Within r²SCAN+U shifted to the HSE06 gap, Na2Ni2B12O21 in C2/c is found to have a refractive index n at 4° from [100] (λ = 589 nm) of 1.59, a refractive index along the b axis at 589 nm of 1.61 and a refractive index at 589 nm for light polarized nearly perpendicular to the ab plane of 1.64.